Simulation summary

rutile (titanium dioxide), substitutional Zr on the Ti site (Zr_Ti), in the growth that favours it most, with chemical potentials relative to the elements of -3.85 eV for Zr and -2.55 eV for Ti / r²SCAN with HSE06 band edges (remark: not checked against measurements) / formation energy with Fermi level at valence band top (charge +2): 0.68 eV / formation energy with Fermi level at valence band top (charge 0): 0.57 eV / formation energy with Fermi level in mid gap: 0.57 eV
decomposition of adsorbed RuO(chd) to adsorbed RuO and adsorbed 1,3-cyclohexadiene on Ru(10-15), chd: 1,3-cyclohexadiene / harmonic transition-state theory on RPBE//rev-vdW-DF2 / log10 of the forward rate constant in s⁻¹ (200 °C): 8.9 / log10 of the forward rate constant in s⁻¹ (300 °C): 9.7 / log10 of the forward rate constant in s⁻¹ (400 °C): 10.2 / log10 of the backward rate constant in s⁻¹ (300 °C, per site at unit coverages): 3.9
fcc Rh(110) roughened by a half-monolayer strip of its own atoms between two straight steps, steps about 15.2 Å apart, 82 Å² surface cell / LAK + Boltzmann transport (remark: the same calculation in r2SCAN missed its lab check) / diffuseness 1 - p of electron scattering (share of drift momentum lost, 0 if specular): 0.755 / added resistivity times thickness per surface of a thick film (averaged over current directions): 4.49 μΩ cm nm / added resistivity times thickness per surface of a thick film (current along [1-10], parallel to the steps): 3.23 μΩ cm nm / added resistivity times thickness per surface of a thick film (current along [001], across the steps): 5.74 μΩ cm nm
orthorhombic Pca2_1 Hf0.5Zr0.5O2 with Al and Si on 12.5% and 6.25% of the cation sites and compensating V_O on 3.12% of the O sites, stress-free, one quasi-random Hf13Zr13Al4Si2O62 cell, single domain, axis 1 the long one and 3 along the polarization as counted from fluorite / r²SCAN+rVV10 (remark: the polar phase is strongly distorted) / clamped-ion elastic constant C33: 441 GPa
wurtzite gallium nitride [P6_3mc], substitutional P on the N site (P_N), neutral, 1e20 defects/cm³ / r²SCAN + T-matrix and Boltzmann transport (remark: this method missed its lab check) / mean phonon-defect scattering rate (1 THz): 0.024 ns⁻¹ / mean phonon-defect scattering rate (1.5 THz): 0.14 ns⁻¹ / mean phonon-defect scattering rate (2 THz): 0.55 ns⁻¹ / mean phonon-defect scattering rate (3 THz): 6.0 ns⁻¹ / mean phonon-defect scattering rate (4 THz): 64 ns⁻¹ / mean phonon-defect scattering rate (6 THz): 40 ns⁻¹
O at the Σ27 (115)[1-10] symmetric tilt grain boundary in fcc Cu, interstitial, 1.0 solute atoms per nm² / PBEsol + Landauer transport (remark: the same calculation in r2SCAN missed its lab check on pure metals' clean boundaries; may depend on the cell's size; may not be converged; the boundary changed form in its last relaxation) / specific resistance added to the clean boundary's: 0.111 fΩ m² / specific resistance: 0.233 fΩ m² / mean electron reflection probability: 20.8 % / Landauer conductance per area: 0.8961 ×10¹⁵ S/m²
La2RhIn8 [P4/mmm], r2SCAN structure / r²SCAN+SOC + Boltzmann transport with a constant mean free path (remark: the same calculation in r2SCAN missed its lab check; so anisotropic that a polycrystal's value can lie far from the mean) / apparent carrier density from the size of the mean Hall coefficient at 295 K: 1.56 ×10²² cm⁻³ / Hall mobility at 295 K per nm of mean free path: 2.18 cm²/(V s)
Pca2₁ Hf0.5Zr0.5O2 with 6.25% Ga on cation sites, compensated by vacancies on 1.56% of O sites, (001) film at +2% biaxial strain, one quasi-random Hf15Zr15Ga2O63 cell, uniform polarization reversal with oxygen crossing the cation planes, through Pbcm / GGA-PBEsol (remark: the same calculation in r2SCAN+rVV10 missed its lab check; real films switch at far lower fields) / intrinsic coercive field from the path's steepest slope (forward): 17.3 MV/cm / intrinsic coercive field from the path's steepest slope (backward): 15.8 MV/cm
bare Pt(111), one impact of a neutral 6.8 eV Xe atom, incident at 45° from the normal, on a line that passes 1.31 Å from Pt at the top and 1.61 Å from Pt at the top, slab at 0 K / r²SCAN molecular dynamics (remark: not checked against measurements; one trajectory, not a mean) / kinetic energy of the reflected Xe: 4.15 eV / share of its energy that the reflected Xe keeps: 61.0 % / exit angle of the reflected Xe (from the normal): 57 degrees / scattering angle of the reflected Xe (from its incident direction): 79 degrees
hexafluorobutadiene adsorbed on bare amorphous InGaZnO4, coverage 0.86 per nm², intact / r²SCAN+rVV10 (remark: one small patch, and a learned potential made the glass; a bond of the surface opens) / shortest bond from adsorbate C to surface Ga: 2.01 Å / shortest bond from adsorbate C to surface Zn: 1.99 Å / shortest bond from adsorbate C to surface O: 1.32 Å / largest change in C-C bond length on adsorption: 0.209 Å / largest change in C-F bond length on adsorption: 0.133 Å
rearrangement of the cyclic adsorbate C(CH)CHCHCHCH to adsorbed CHCHCHCHCCH on the silicon-terminated (011) facet of PtSi in the b < a < c setting / harmonic transition-state theory on optB88-vdW//rev-vdW-DF2 (remark: the same calculation in rev-vdW-DF2 missed its lab check on barriers) / log10 of the forward rate constant in s⁻¹ (200 °C): -3.0 / log10 of the forward rate constant in s⁻¹ (300 °C): 0.0 / log10 of the forward rate constant in s⁻¹ (400 °C): 2.1 / log10 of the backward rate constant in s⁻¹ (300 °C): 2.4
amorphous ternary oxide containing indium and gallium in a mole ratio of 1 to 1, O atom (of those within 4 Å) whose 1s level changes most at an O vacancy (charge +2) / HSE06 ΔSCF on r²SCAN geometries (remark: not checked against measurements; a learned potential made the glass; some sites include a lasting rearrangement of the glass) / scatter (1σ) of the core-level O 1s binding-energy shift (over 16 sites): 0.59 eV
beta-gallium(III) oxide [C2/m], substitutional Fe on the Ga site (Fe_Ga), charge +1, spin 2, on the Ga site with 6 O at a mean 2.00 Å, about C1 symmetry, nucleus: O with 1 Fe at 1.84 Å and 2 Ga at 1.90 to 2.06 Å, 1.84 Å from the atom with the most spin / r²SCAN on HSE06 geometries (remark: the ground state is unsure) / quadrupole coupling eQVzz/h of ¹⁷O: 5.38 MHz / net spin on the atom (in its Voronoi cell): 0.087 electrons
B + Ir system (two neutral atoms in free space), lowest electronic state found, the interaction energy over the bare nuclei's repulsion / scalar-relativistic r²SCAN (remark: not checked against measurements; lacks spin-orbit coupling, which matters here) / screening function (1.3 Å apart): 0.000426 / screening function (1.4 Å apart): -0.000460 / screening function (1.5 Å apart): -0.00106
BHN(CH3)2* → N(CH3)2* + BH* on Mo(321) / rev-vdW-DF2 / B-N distance in the transition state (breaking bond): 2.32 Å / magnitude of the transition state's imaginary frequency (rigid slab): 155 cm-1 / net Bader charge on the adsorbate in the transition state: -0.99 e / zero-point correction to the forward barrier: -0.08 eV
aluminum [Fm-3m], in shear on (111) along [11-2], other stresses relaxed / GGA-PBEsol (remark: not checked against measurements; in r2SCAN an instability sets in before the peak) / engineering shear strain at the peak stress: 19.5 %
α-cristobalite SiO2(101) surface with 4.9 single silanols/nm², etch step (*CH2)2(*O)SiF + HCl(g) → (*CH2)2SiClF + *OH (HCl breaking the Si-O back bond; CH2 in place of two of the site's O neighbours), 1.63 nm² cell / HSE06-D3(BJ)//r²SCAN+rVV10 with a ωB97M-V cluster correction (remark: r2SCAN+rVV10 missed its lab check on barriers; a higher saddle may lie on the way; the saddle covers only a later part of the step; the saddle covers only part of the step) / activation barrier (from the adsorbed state): 2.05 eV / transition-state energy (relative to the separated reactants): 1.55 eV / reverse barrier: 1.10 eV
bimolecular gas-phase abstraction step H + NbI5 → NbI4 + HI / ωB97X-D3(BJ) / Nb-I distance (reacting bond in the first reactant): 2.60 Å / Nb-I Mayer bond order (reacting bond in the first reactant): 1.27 / Hirshfeld charge on the Nb in the first reactant: 0.46 e
Zr + Cs system (two neutral atoms in free space), lowest electronic state found, the interaction energy over the bare nuclei's repulsion / scalar-relativistic r²SCAN (remark: not checked against measurements; r2SCAN's free Zr atom has a configuration that isn't the lowest in CCSD(T)) / screening function (1.1 Å apart): 0.00658 / screening function (1.2 Å apart): 0.00497 / screening function (1.3 Å apart): 0.00376 / screening function (1.4 Å apart): 0.00280 / screening function (1.5 Å apart): 0.00208 / screening function (1.6 Å apart): 0.00154
Hf0.5Zr0.5O2 (polar orthorhombic, No. 29) doped with Ga on 3.12% of cation sites and F on 1.56% of anion sites, stress-free, one quasi-random Zr16Hf15GaO63F cell / r²SCAN+rVV10 / volume per cation site: 33.47 Å³ / mean polar displacement of the anions from their fluorite sites: 0.274 Å
the reaction IrF* → Ir* + F* on Ir(111) precovered with 16.5 Si per nm², 1.03 nm² cell / rev-vdW-DF2 (remark: this method missed its lab check on clean surfaces' barriers; the surface itself rearranges; the layer rearranges into a lower form than its reference; the layer has a lower arrangement that the search missed; the barrier may be far too high, as the path may not begin at the reactant's lowest pose; counts from the reactant's rearranged layer; the top may be too high, as its layer is in a higher form than the reactant's; the layer is metastable) / activation barrier from the adsorbed reactant: 0.44 eV
gas-phase dissociative electron attachment e⁻ + Zn(OH)(dmap) → Zn(OH) + dmap⁻, dmap: 1-dimethylamino-2-propoxo / r²SCAN-D4//ωB97X-D3(BJ) (remark: not checked against measurements) / thermochemical threshold energy at 0 K: 2.32 eV
hydroxylated w-ZnO(0001) with a bridging OH density of 5.6 nm⁻², band of the bend of OH bonded to three Zn (the lower in wavenumber of 2 such; one mode per cell) at the reacting site before the step O-H* + MoO2Cl2 → O-MoO2Cl* + HCl, 1.1 nm² cell / GGA-PBEsol (remark: such values missed their lab check in r2SCAN+rVV10; the slab has an unscreened polarization field; less sure, as it couples to atoms that were held) / harmonic wavenumber: 415 cm-1
diamond cubic Si [Fd-3m], C on Si's site next to In on Si's site, charge -1, atom: C with 3 Si at 1.95 Å and 1 In at 2.31 Å, part of the defect / HSE06 ΔSCF on r²SCAN geometries (remark: such values missed their lab check; one k-point can split like atoms by about 0.3 eV) / core-level C 1s binding-energy shift (relative to C on Si's site at charge 0): -1.04 eV